AgMgCsS₂ (Cmme) (under biaxial strain of -1.5% in the (010) plane) was studied in DFT-PBEsol, where its elastic strain energy equals 1.889 meV/atom and its half-trace of the in-plane stress tensor (compression negative) equals -0.783 GPa.
Ta3TiW2C3 (P3m1) was studied in optB86b-vdW, where its formation energy equals -0.47 eV/atom.
Al₂Mn₄ScLaMg₂ (C222) was studied in DFT-PBEsol (remark: doubtful), where its mean NN distance equals 2.423 Å and its lattice constant b equals 10.25 Å.
Within DFT-PBEsol, SnZnV₄C₂ (P-6m2) is found to have a volume per atom of 12.4 A^3/atom.